Relaxed structures from a DFT study of one Kr atom in organosilicate glass (SiCOH) with one methyl group to each Si (modelled as Si22C22O33H66)

They can include metastable forms, forms that only their symmetry keeps from distorting, and reference structures, such as a clean host or a free molecule. Many lattices were held, and may come from another functional. Learned potentials proposed many of the starting structures, and made any amorphous part.

A cell of the film with one added Kr (22 C, 66 H, 1 Kr, 33 O and 22 Si atoms), relaxed in r2SCAN+rVV10:
144
Lattice="11.8319 -0.1017 0.5703 -0.1065 12.2159 -0.0664 0.5727 -0.072 11.2829" pbc="T T T"
H 2.651 6.374 0.302
H 1.62 7.822 0.25
H 5.961 5.16 0.391
O 8.995 7.868 0.402
Si 1.703 0.926 0.521
O 5.237 1.795 0.694
O 11.652 5.118 0.759
H 4.77 6.38 0.837
H 11.345 1.889 0.885
H 8.311 4.338 0.889
C 1.957 6.992 0.879
O 1.096 11.664 0.916
Si 7.393 11.236 1.08
C 5.312 5.501 1.202
C 9.018 12.095 1.314
H 4.585 4.713 1.426
Si 0.528 5.985 1.445
O 7.424 9.682 1.533
H 2.504 7.398 1.735
H 9.784 11.433 1.729
O 2.151 1.774 1.836
Si 8.277 8.332 1.775
H 3.251 9.686 1.77
O 0.043 9.479 1.905
O 6.178 11.958 1.915
H 9.031 0.745 2.04
Si 5.716 1.252 2.141
Si 1.059 10.704 2.234
O 7.307 7.166 2.287
O 1.024 4.837 2.484
H 9.793 3.45 2.61
C 2.759 10.123 2.645
O 6.891 2.183 2.712
Si 6.285 5.978 2.687
O 11.261 6.814 2.764
O 9.385 8.637 2.919
H 3.388 10.951 2.992
O 4.43 1.287 3.142
Si 2.945 1.945 3.226
O 7.138 4.753 3.306
Si 10.933 8.315 3.291
H 5.475 9.309 3.411
H 2.74 9.372 3.444
O 0.42 11.535 3.494
C 9.435 3.166 3.604
O 3.052 3.525 3.568
Si 7.59 3.253 3.739
H 9.825 2.168 3.834
Si 1.914 4.682 3.829
O 5.312 6.534 3.861
O 2.71 6.073 4.117
H 9.881 3.872 4.316
C 5.982 9.574 4.341
H 6.195 10.644 4.298
O 2.117 1.24 4.411
H 6.932 9.032 4.364
Kr 8.843 11.557 4.622
H 0.471 8.478 4.753
Si 1.048 0.104 4.887
Si 4.08 6.48 4.908
C 11.229 8.428 5.104
C 0.828 4.253 5.251
H 5.917 2.696 5.461
C 7.001 2.85 5.45
O 3.874 7.987 5.487
H 10.853 9.367 5.521
H 11.981 3.337 5.557
H 10.741 7.604 5.633
H 10.843 1.409 5.818
H 7.466 1.923 5.807
Si 4.957 9.179 5.803
O 1.705 11.29 5.811
H 4.447 4.258 5.897
H 4.051 1.232 6.072
H 1.41 3.936 6.122
H 12.053 5.017 6.112
H 7.239 3.641 6.169
C 4.393 5.283 6.277
H 8.406 7.576 6.268
O 4.154 10.483 6.299
C 11.509 0.777 6.41
H 7.386 6.147 6.404
H 9.145 5.975 6.473
H 5.33 5.499 6.8
C 8.304 6.612 6.776
H 10.899 0.005 6.892
Si 2.944 11.39 6.889
H 3.588 5.325 7.017
O 5.901 8.683 7.041
C 3.688 0.91 7.052
H 7.101 11.55 7.065
H 11.943 1.398 7.203
H 2.925 1.624 7.384
H 9.541 3.221 7.476
H 4.527 0.948 7.752
H 8.338 10.524 7.802
H 1.597 5.682 7.928
C 7.747 11.437 7.943
H 8.539 0.073 8.037
H 8.198 2.433 8.323
C 9.21 2.835 8.447
H 1.951 9.729 8.416
H 3.381 7.851 8.453
C 2.38 10.732 8.518
Si 8.3 6.818 8.61
H 9.873 2.004 8.717
H 1.734 4.099 8.71
Si 5.749 8.533 8.657
H 4.309 3.026 8.795
C 1.678 5.177 8.896
O 9.65 7.613 9.041
H 1.612 11.376 8.957
H 4.412 6.566 9.106
C 4.217 7.643 9.127
O 7.037 7.682 9.155
H 11.451 9.988 9.229
H 3.212 10.684 9.227
O 8.244 5.365 9.345
H 2.611 5.495 9.363
O 5.754 10.005 9.357
Si 6.707 11.322 9.452
O 5.888 0.438 9.644
H 5.794 3.57 9.593
C 4.821 3.091 9.758
Si 9.252 4.14 9.759
O 10.773 4.727 9.838
H 0.57 1.181 10.058
H 3.912 7.914 10.139
C 10.947 9.834 10.188
H 10.043 10.452 10.191
H 4.242 3.753 10.412
Si 10.481 8.069 10.362
Si 12.036 5.495 10.481
O 11.799 7.113 10.459
Si 5.026 1.452 10.572
H 1.284 2.722 10.587
O 7.627 11.218 10.778
O 3.599 0.72 10.862
C 0.931 1.743 10.925
H 11.613 10.175 10.988
H 7.759 3.106 11.446
C 8.784 3.484 11.411
H 10.058 0.162 11.693
H 9.45 2.661 11.692

A cell of the film with one added Kr (22 C, 66 H, 1 Kr, 33 O and 22 Si atoms), relaxed in r2SCAN+rVV10:
144
Lattice="11.8319 -0.1017 0.5703 -0.1065 12.2159 -0.0664 0.5727 -0.072 11.2829" pbc="T T T"
H 1.698 7.824 0.313
Si 1.738 1.058 0.531
H 8.096 3.751 0.535
H 2.664 6.347 0.527
O 5.175 1.985 0.727
H 4.802 6.345 0.833
O 1.292 11.705 0.762
O 11.602 5.237 0.935
H 5.041 4.597 1.039
C 5.552 5.564 0.991
C 1.97 7.035 1.02
H 11.236 1.638 1.088
Si 7.317 11.336 1.159
O 7.204 9.739 1.424
H 9.765 11.496 1.385
Si 0.497 6.106 1.607
H 9.083 0.857 1.677
Si 8.149 8.446 1.658
O 0.099 9.564 1.744
H 3.361 9.709 1.725
C 8.898 12.003 1.82
O 2.183 1.77 1.929
H 2.498 7.487 1.863
O 6.023 12.045 1.871
Si 5.697 1.381 2.132
Si 1.155 10.756 2.081
O 7.261 7.329 2.386
H 10.014 3.174 2.508
Si 6.493 5.909 2.528
O 6.983 2.206 2.618
O 9.382 8.86 2.617
C 2.822 10.141 2.574
O 0.967 4.964 2.665
O 7.604 4.769 2.834
O 11.246 6.982 2.899
H 8.947 11.864 2.906
H 3.434 10.968 2.956
O 4.494 1.477 3.214
Si 10.876 8.543 3.166
Si 2.951 1.964 3.333
O 0.484 11.618 3.295
H 2.772 9.383 3.365
C 9.601 2.962 3.501
Si 7.786 3.305 3.533
H 9.844 1.929 3.762
O 2.915 3.524 3.752
O 5.52 5.957 3.826
H 5.94 10.502 3.869
Si 1.926 4.806 3.963
O 2.884 6.12 4.099
H 10.117 3.629 4.202
O 2.238 1.099 4.492
H 7.177 9.446 4.564
Si 1.022 0.053 4.787
Si 4.327 6.446 4.798
C 6.359 10.132 4.81
O 4.412 8.055 4.958
C 10.921 8.899 4.969
H 5.929 3.35 5.121
C 7.015 3.236 5.216
H 10.35 9.803 5.203
H 11.94 9.054 5.328
H 0.253 3.724 5.403
H 6.777 10.986 5.353
C 0.874 4.623 5.46
H 10.491 8.067 5.535
H 11.051 1.642 5.564
H 7.206 2.26 5.68
O 1.434 11.128 5.736
H 1.781 8.037 5.812
Si 5.069 9.283 5.801
H 7.387 4.012 5.891
C 11.393 0.765 6.118
H 12.042 5.39 6.126
H 10.557 0.06 6.177
H 8.332 7.751 6.235
O 3.883 10.314 6.202
H 4.272 4.503 6.308
H 9.182 6.198 6.313
H 1.473 4.553 6.37
C 4.429 5.58 6.426
H 7.415 6.254 6.365
C 8.325 6.76 6.701
C 1.728 8.512 6.797
Si 2.347 10.264 6.774
H 5.397 5.724 6.915
H 11.632 1.077 7.138
H 9.939 3.961 7.128
H 3.659 5.955 7.109
H 7.592 0.032 7.239
H 0.692 8.453 7.152
O 5.697 8.654 7.165
Kr 2.541 2.08 7.509
H 2.341 7.918 7.485
H 8.663 2.833 7.612
H 8.645 11.085 7.841
C 9.602 3.296 7.931
H 10.349 2.505 8.037
H 1.627 5.737 8.124
C 8.044 11.972 8.073
H 8.839 0.574 8.373
Si 8.397 6.916 8.539
C 2.314 11.002 8.477
H 4.879 3.171 8.594
H 1.477 11.694 8.608
H 3.236 11.548 8.697
Si 5.88 8.709 8.778
O 9.776 7.689 8.939
O 7.166 7.788 9.126
H 2.009 4.349 9.155
C 1.755 5.412 9.161
H 2.202 10.23 9.246
O 8.353 5.459 9.273
H 11.452 10.091 9.332
O 6.118 10.238 9.252
H 3.491 8.448 9.42
Si 9.39 4.209 9.524
H 4.415 6.933 9.55
Si 6.911 11.629 9.483
H 2.594 5.966 9.586
O 5.915 0.595 9.703
C 5.065 3.294 9.663
C 4.455 8.016 9.698
H 6.034 3.789 9.776
O 10.838 4.814 9.96
H 0.559 1.408 10.146
H 4.304 3.973 10.063
C 10.915 9.922 10.27
H 10.043 10.584 10.277
Si 10.418 8.157 10.364
Si 5.06 1.681 10.552
O 11.729 7.234 10.644
H 7.85 2.621 10.663
Si 12.037 5.629 10.657
O 3.562 1.086 10.777
H 4.605 8.198 10.767
O 7.8 11.541 10.842
C 8.796 3.12 10.885
H 0.981 2.897 11.03
C 0.827 1.818 11.127
H 9.547 2.339 11.062
H 11.582 10.201 11.093
H 6.788 5.491 11.402
O 9.308 7.849 11.525

A cell of the film with one added Kr (22 C, 66 H, 1 Kr, 33 O and 22 Si atoms), relaxed in r2SCAN+rVV10:
144
Lattice="11.8319 -0.1017 0.5703 -0.1065 12.2159 -0.0664 0.5727 -0.072 11.2829" pbc="T T T"
H 2.617 5.93 0.251
H 6.199 5.856 0.274
O 8.839 7.788 0.403
Si 1.793 0.885 0.548
H 7.082 3.624 0.544
H 3.365 9.341 0.575
H 8.747 3.05 0.666
C 1.954 6.643 0.75
O 5.247 1.84 0.785
O 11.524 4.901 0.759
H 4.895 6.851 0.925
O 1.291 11.596 0.944
H 8.384 4.745 1
H 11.459 1.87 1.138
H 4.815 5.088 1.084
C 5.492 5.95 1.102
Si 7.369 11.197 1.219
H 9.076 0.841 1.436
Si 0.464 5.797 1.395
H 9.823 11.497 1.393
H 2.515 7.089 1.574
O 7.383 9.627 1.64
C 3.282 9.697 1.606
H 4.017 10.5 1.736
C 8.929 12.026 1.736
O 2.224 1.768 1.843
Si 8.35 8.342 1.847
O 0.396 9.304 1.817
Si 1.613 10.372 1.974
O 6.095 11.926 1.954
Si 5.712 1.246 2.217
H 3.563 8.887 2.288
O 0.924 4.732 2.537
O 11.256 6.752 2.631
O 7.55 7.18 2.627
Si 6.317 6.118 2.736
O 9.632 8.802 2.733
O 6.928 2.119 2.797
H 9.698 3.605 2.776
H 8.962 12.063 2.83
O 4.443 1.303 3.232
Si 11.12 8.284 3.158
Si 2.948 1.936 3.271
O 6.875 4.724 3.328
O 1.619 10.928 3.501
O 3.016 3.515 3.632
H 5.542 9.943 3.571
Si 7.465 3.29 3.817
C 9.313 3.345 3.767
O 5.252 6.701 3.813
H 11.117 0.377 3.899
Si 1.875 4.675 3.855
O 2.667 6.093 4.046
H 9.748 2.383 4.057
O 2.079 1.192 4.409
H 6.741 8.971 4.426
H 9.685 4.104 4.466
C 6.005 9.771 4.543
Si 1.111 12.036 4.572
H 0.586 8.226 4.651
Si 4.003 6.618 4.839
H 6.534 10.689 4.822
C 11.261 0.076 4.943
C 11.367 8.331 4.982
H 10.519 11.419 5.059
C 0.832 4.28 5.316
O 3.748 8.142 5.353
H 11.113 9.295 5.429
H 5.752 2.675 5.478
C 6.83 2.871 5.508
H 10.751 7.568 5.467
H 10.906 0.889 5.582
H 12.019 3.323 5.66
Si 4.771 9.336 5.826
H 7.314 1.959 5.878
H 4.466 4.456 5.917
O 1.421 11.516 6.072
H 7.015 3.665 6.238
H 1.441 4.016 6.185
H 12.023 5.024 6.158
H 8.423 7.634 6.234
O 3.899 10.633 6.213
C 4.344 5.488 6.257
H 3.57 1.545 6.38
H 7.385 6.218 6.387
H 9.141 6.026 6.452
H 5.253 5.779 6.793
C 8.31 6.675 6.752
H 3.517 5.511 6.975
Si 2.772 11.493 7.015
O 5.581 8.815 7.143
H 7.234 11.491 7.162
C 3.557 0.985 7.319
H 4.583 0.912 7.692
H 9.11 2.9 7.773
H 1.438 5.567 7.921
H 8.399 10.425 7.964
H 8.697 -0.033 8.135
H 2.971 1.55 8.05
C 7.856 11.373 8.057
Kr 11.815 1.603 8.255
H 1.936 9.686 8.469
Si 8.291 6.91 8.582
C 2.349 10.689 8.62
H 7.599 2.656 8.662
Si 5.685 8.634 8.75
C 8.682 2.778 8.773
H 4.654 3.083 8.762
H 1.753 4.04 8.758
C 1.576 5.109 8.906
H 4.383 6.622 9.025
O 9.657 7.664 9.041
O 7.056 7.834 9.064
H 3.306 8.03 9.125
H 9.073 1.851 9.202
H 1.601 11.277 9.162
H 3.233 10.619 9.261
H 2.468 5.549 9.356
O 8.172 5.486 9.359
C 4.291 7.646 9.402
H 11.493 9.937 9.432
O 5.763 10.093 9.48
Si 6.798 11.352 9.565
O 6.033 0.507 9.74
C 4.913 3.153 9.821
O 10.651 4.599 9.793
H 5.828 3.748 9.911
Si 9.058 4.209 9.88
H 4.115 3.71 10.327
Si 10.428 7.998 10.434
C 10.999 9.74 10.388
H 1.147 2.48 10.486
Si 11.911 5.34 10.492
H 4.347 7.595 10.49
H 10.137 10.413 10.453
Si 5.106 1.505 10.624
O 11.677 6.958 10.552
O 3.664 0.771 10.844
O 7.73 11.223 10.892
H 12.199 0.782 10.979
C 0.892 1.586 11.061
H 11.701 9.978 11.194
H 2.263 7.359 11.324
C 8.695 3.825 11.641

A cell of the film with one added Kr (22 C, 66 H, 1 Kr, 33 O and 22 Si atoms), relaxed in r2SCAN+rVV10:
144
Lattice="11.8319 -0.1017 0.5703 -0.1065 12.2159 -0.0664 0.5727 -0.072 11.2829" pbc="T T T"
H 6.446 5.826 0.292
H 1.838 7.349 0.263
H 3.19 9.417 0.378
Si 1.606 1.039 0.541
O 8.79 7.709 0.546
H 2.699 5.836 0.627
H 10.872 9.881 0.58
O 5.085 1.95 0.756
H 8.252 4.288 0.836
H 5.04 6.785 0.757
O 11.591 4.896 0.926
O 1.171 11.726 0.921
H 5.018 5.024 0.977
C 5.649 5.918 1.034
C 2.021 6.595 1.032
H 11.199 1.93 1.084
Si 7.326 11.282 1.164
C 3.197 9.806 1.4
H 3.935 10.617 1.437
H 9.768 11.679 1.397
H 8.947 0.976 1.58
Si 0.445 5.831 1.585
O 7.374 9.711 1.595
O 2.06 1.898 1.849
O 0.339 9.415 1.835
C 8.844 12.129 1.768
H 2.531 7.074 1.872
Si 8.291 8.409 1.925
Si 1.566 10.483 1.903
O 6.019 12.013 1.853
H 3.549 9.02 2.075
Si 5.608 1.323 2.153
H 9.644 3.572 2.621
O 11.215 6.854 2.646
O 6.811 2.219 2.722
Si 6.289 6.16 2.739
O 0.743 4.823 2.828
O 7.432 7.326 2.755
O 9.576 8.883 2.809
H 8.855 12.056 2.862
O 4.338 1.353 3.168
Si 2.861 2.026 3.245
Si 11.085 8.378 3.192
O 6.911 4.807 3.369
O 1.688 11.027 3.431
C 9.293 3.309 3.623
O 2.959 3.596 3.642
O 5.084 6.654 3.707
H 5.543 9.991 3.657
Si 7.449 3.321 3.761
H 11.185 0.583 3.92
H 9.704 2.327 3.88
Si 1.797 4.685 4.058
H 9.726 4.041 4.316
O 2.555 6.109 4.306
O 2.032 1.284 4.409
H 6.761 8.973 4.435
Si 1.136 12.084 4.532
H 0.64 8.277 4.609
C 6.042 9.777 4.607
H 10.55 11.418 4.82
C 11.28 0.1 4.9
Si 3.996 6.601 4.905
H 6.594 10.677 4.902
C 11.416 8.415 4.998
H 5.811 2.641 5.476
C 6.886 2.845 5.462
H 10.806 7.673 5.52
O 3.822 8.122 5.454
H 11.219 9.387 5.452
C 0.875 4.14 5.556
H 10.874 0.785 5.652
H 7.396 1.927 5.777
H 12.072 3.179 5.888
H 4.615 4.432 5.867
Si 4.843 9.319 5.915
O 1.503 11.54 6.007
H 3.815 1.446 6.201
H 7.099 3.618 6.207
C 4.494 5.447 6.256
O 3.968 10.61 6.318
H 1.555 3.839 6.359
H 7.566 6.377 6.39
H 8.559 7.833 6.358
H 12.067 4.844 6.504
H 9.325 6.237 6.475
H 5.434 5.743 6.733
C 8.469 6.837 6.804
H 3.722 5.417 7.032
Si 2.818 11.54 6.992
C 3.602 1.038 7.193
O 5.676 8.796 7.218
H 6.553 11.827 7.251
H 9.557 3.269 7.416
H 7.836 10.647 7.526
H 2.895 1.708 7.695
H 4.533 1.025 7.766
Kr 10.599 10.78 7.825
H 8.229 0.15 7.933
C 7.386 11.562 7.915
H 8.177 2.487 8.204
H 1.648 5.649 8.158
C 9.196 2.855 8.365
H 1.905 9.815 8.472
H 9.83 1.999 8.623
Si 8.396 6.924 8.645
C 2.321 10.819 8.616
H 4.52 3.112 8.69
Si 5.723 8.548 8.823
H 1.853 4.067 8.927
H 4.325 6.585 8.917
C 1.713 5.135 9.124
O 7.072 7.711 9.148
H 3.32 8.033 9.116
H 1.563 11.434 9.11
O 9.698 7.722 9.211
O 8.357 5.425 9.281
H 3.179 10.75 9.293
C 4.278 7.575 9.381
H 5.998 3.549 9.562
H 2.598 5.506 9.642
O 5.776 9.976 9.611
Si 6.655 11.35 9.59
C 4.975 3.174 9.68
Si 9.245 4.119 9.717
O 5.776 0.404 9.861
O 10.805 4.564 9.911
H 11.887 9.885 10.168
H 4.426 3.928 10.257
H 0.911 2.567 10.46
H 4.303 7.431 10.463
Si 4.952 1.578 10.601
Si 10.44 7.97 10.64
Si 12.008 5.338 10.658
O 11.697 6.938 10.72
H 10.272 10.411 10.665
O 3.439 1.013 10.796
C 11.062 9.678 10.848
O 7.728 11.309 10.822
H 12.042 0.835 10.943
C 0.676 1.672 11.04
C 8.649 3.472 11.334
H 7.588 3.213 11.352
H 9.22 2.575 11.597

A cell of the film (22 C, 66 H, 33 O and 22 Si atoms), relaxed in r2SCAN+rVV10:
143
Lattice="11.8319 -0.1017 0.5703 -0.1065 12.2159 -0.0664 0.5727 -0.072 11.2829" pbc="T T T"
H 6.008 5.259 0.287
H 1.617 7.707 0.261
Si 1.688 0.922 0.388
H 2.582 6.234 0.488
O 5.155 1.82 0.664
H 11.231 1.643 0.779
H 8.297 4.217 0.829
O 11.576 5.075 0.843
O 1.19 11.625 0.772
H 4.714 6.314 0.857
C 1.883 6.922 0.973
C 5.354 5.471 1.137
Si 7.281 11.223 1.153
H 4.715 4.599 1.316
H 9.729 11.44 1.348
O 7.196 9.619 1.394
Si 0.398 5.995 1.528
H 9.015 0.773 1.702
O 2.082 1.801 1.705
Si 8.172 8.352 1.664
H 3.283 9.597 1.669
H 2.4 7.376 1.822
O 0.04 9.476 1.752
C 8.856 11.911 1.812
O 5.986 11.917 1.886
Si 5.593 1.239 2.109
Si 1.1 10.663 2.086
O 7.316 7.151 2.284
C 2.78 10.052 2.529
H 9.773 3.247 2.584
Si 6.324 5.92 2.631
O 6.798 2.124 2.688
O 0.82 4.92 2.674
O 11.101 6.88 2.724
O 9.317 8.806 2.721
H 3.41 10.884 2.869
H 8.927 11.74 2.892
O 4.298 1.308 3.092
Si 2.825 1.995 3.123
O 7.232 4.698 3.176
Si 10.836 8.423 3.159
H 2.748 9.32 3.343
O 0.457 11.509 3.328
O 2.961 3.574 3.459
C 9.389 2.96 3.569
Si 7.556 3.186 3.68
H 5.999 9.799 3.651
H 9.693 1.926 3.762
O 5.35 6.385 3.84
Si 1.874 4.728 3.891
O 2.719 6.103 4.125
O 1.948 1.337 4.303
H 9.888 3.606 4.302
H 7.012 8.61 4.476
C 6.41 9.51 4.623
Si 0.994 0.089 4.742
H 0.286 8.73 4.68
Si 4.113 6.524 4.868
C 11.055 8.626 4.977
H 7.072 10.315 4.96
H 0.26 3.428 5.19
O 3.994 8.094 5.281
H 10.62 9.566 5.33
H 5.802 2.906 5.375
C 6.896 2.907 5.389
C 0.942 4.254 5.408
H 10.575 7.806 5.517
H 10.711 1.246 5.587
O 1.744 11.338 5.655
H 7.22 1.933 5.775
H 0.347 5.101 5.769
Si 5.049 9.226 5.816
H 3.982 1.384 5.963
O 4.252 10.611 6.044
H 7.228 3.675 6.095
H 4.302 4.404 6.119
C 11.334 0.59 6.202
H 1.607 3.935 6.217
H 8.351 7.646 6.242
C 4.362 5.47 6.364
H 9.116 6.053 6.373
H 7.355 6.2 6.396
H 10.61 11.962 6.462
C 8.284 6.67 6.732
Si 3.011 11.442 6.696
H 5.335 5.649 6.832
C 3.682 0.981 6.934
H 11.629 1.15 7.096
H 3.596 5.684 7.114
H 7.263 11.584 7.1
O 5.649 8.698 7.232
H 2.901 1.629 7.351
H 9.592 3.325 7.379
H 4.55 1.014 7.599
H 8.469 10.561 7.903
H 1.608 5.658 8.039
C 7.888 11.487 7.995
H 8.693 0.111 8.081
H 8.237 2.499 8.17
H 2.123 9.671 8.159
C 9.245 2.899 8.328
C 2.504 10.689 8.305
H 9.904 2.061 8.577
Si 8.356 6.857 8.566
H 4.404 3.084 8.692
Si 5.788 8.597 8.843
H 1.709 11.273 8.779
H 1.855 4.127 8.887
C 1.708 5.202 9.029
O 9.742 7.619 8.953
H 3.341 10.655 9.01
O 7.139 7.754 9.148
O 8.293 5.404 9.301
H 3.404 8.051 9.265
H 11.513 9.979 9.254
H 5.855 3.626 9.55
H 2.603 5.613 9.5
H 4.481 6.65 9.47
O 5.914 10.089 9.483
Si 6.83 11.432 9.5
O 5.949 0.51 9.606
C 4.382 7.728 9.63
C 4.875 3.152 9.676
Si 9.264 4.142 9.697
H 0.535 1.052 9.929
O 10.795 4.69 9.854
C 11.011 9.817 10.213
H 4.268 3.82 10.298
Si 10.478 8.064 10.337
H 10.143 10.485 10.252
Si 5.027 1.51 10.495
H 1.063 2.649 10.51
O 11.763 7.083 10.545
Si 12.018 5.468 10.561
O 3.573 0.803 10.705
H 4.412 7.907 10.708
C 0.832 1.625 10.815
O 7.757 11.447 10.837
H 11.705 10.092 11.014
H 7.71 3.067 11.32
C 8.746 3.415 11.305
H 9.388 2.556 11.533
O 9.435 7.807 11.564

A cell of the film (22 C, 66 H, 33 O and 22 Si atoms), relaxed in r2SCAN+rVV10:
143
Lattice="11.8319 -0.1017 0.5703 -0.1065 12.2159 -0.0664 0.5727 -0.072 11.2829" pbc="T T T"
H 1.736 7.502 0.219
H 6.288 5.504 0.289
O 8.804 7.842 0.389
Si 1.715 0.954 0.481
H 2.643 5.997 0.479
O 5.201 1.822 0.749
H 4.923 6.542 0.695
H 11.322 1.837 0.843
H 8.287 4.268 0.811
O 11.58 4.993 0.816
H 3.322 9.491 0.836
C 1.966 6.72 0.946
O 1.147 11.681 0.877
C 5.519 5.693 1.043
H 4.865 4.816 1.1
Si 7.338 11.246 1.286
H 9.793 11.537 1.446
Si 0.435 5.878 1.507
O 7.285 9.652 1.601
H 9.033 0.852 1.79
O 2.121 1.825 1.798
H 2.499 7.172 1.786
Si 8.248 8.365 1.819
O 0.227 9.389 1.754
C 3.105 9.875 1.837
C 8.907 11.988 1.904
Si 1.385 10.509 1.987
H 3.803 10.699 2.03
O 6.059 11.969 2.019
Si 5.639 1.285 2.209
O 7.42 7.19 2.54
H 9.59 3.655 2.63
H 3.322 9.092 2.571
O 0.799 4.808 2.676
Si 6.231 6.088 2.691
O 11.179 6.823 2.675
O 6.824 2.212 2.769
O 9.486 8.817 2.767
H 8.974 11.826 2.985
O 4.34 1.343 3.187
Si 2.849 1.989 3.229
Si 11.001 8.363 3.162
O 6.821 4.785 3.445
O 1.172 11.102 3.481
C 9.271 3.404 3.646
O 2.94 3.564 3.605
H 5.626 9.871 3.608
O 5.083 6.717 3.653
Si 7.431 3.324 3.814
H 9.744 2.458 3.925
Si 1.793 4.687 3.957
O 2.563 6.103 4.21
H 9.672 4.182 4.308
H 10.766 0.699 4.398
O 1.978 1.271 4.381
H 6.78 8.887 4.511
H 0.513 8.464 4.642
C 6.065 9.711 4.595
Si 1.047 -0.028 4.722
Si 3.982 6.623 4.839
H 6.617 10.62 4.863
C 11.28 8.48 4.977
C 11.103 0.348 5.378
C 0.806 4.197 5.433
O 3.777 8.138 5.397
H 10.954 9.437 5.393
H 5.834 2.571 5.537
C 6.903 2.81 5.515
H 10.732 7.686 5.492
H 10.37 11.711 5.594
H 7.445 1.905 5.814
H 11.977 3.259 5.754
H 4.649 4.473 5.833
Si 4.788 9.345 5.857
H 10.927 1.144 6.109
O 3.896 10.662 6.134
O 1.409 11.582 6.081
C 4.486 5.489 6.204
H 8.434 7.627 6.211
H 3.642 1.528 6.284
H 7.097 3.579 6.27
H 1.447 3.881 6.262
H 7.528 6.116 6.325
H 12.017 4.929 6.351
H 9.29 6.088 6.407
H 5.406 5.824 6.694
C 8.401 6.653 6.71
H 3.703 5.448 6.97
Si 2.791 11.523 6.97
C 3.558 1.021 7.249
O 5.549 8.885 7.221
H 7.32 11.517 7.22
H 9.545 3.304 7.37
H 4.55 0.986 7.709
H 2.9 1.617 7.894
H 1.615 5.767 8.043
H 8.491 10.473 8.041
C 7.926 11.409 8.126
H 8.749 0.018 8.224
H 8.272 2.401 8.209
C 9.256 2.864 8.332
H 2.005 9.686 8.404
Si 8.341 6.84 8.544
H 9.978 2.074 8.57
C 2.409 10.691 8.572
H 4.546 3.061 8.739
H 1.802 4.171 8.784
Si 5.731 8.609 8.807
C 1.686 5.238 8.999
O 9.67 7.632 9.047
O 7.056 7.702 9.013
H 1.665 11.254 9.144
H 4.407 6.632 9.208
H 3.342 8.053 9.182
H 3.304 10.614 9.198
O 8.268 5.379 9.266
H 11.456 9.98 9.397
H 2.585 5.585 9.509
C 4.317 7.682 9.506
O 5.92 10.028 9.59
Si 6.846 11.369 9.618
O 5.978 0.458 9.716
H 5.904 3.631 9.723
Si 9.249 4.13 9.682
C 4.932 3.126 9.758
O 10.775 4.69 9.828
H 0.544 1.068 10.045
H 4.258 3.771 10.336
C 10.947 9.797 10.348
Si 10.414 8.043 10.437
H 10.08 10.465 10.394
H 1.204 2.662 10.477
Si 5.069 1.486 10.586
Si 11.996 5.453 10.555
O 11.704 7.06 10.614
H 4.348 7.718 10.597
O 3.615 0.786 10.82
C 0.901 1.69 10.874
O 7.763 11.384 10.962
H 11.636 10.055 11.159
H 7.704 3.085 11.345
C 8.737 3.438 11.312
H 9.387 2.594 11.568
